DFT results

We ran CAM-B3LYP on ordered ZnS0.75Te0.25 (#6) and found that its theoretical bandgap is 4.57 eV.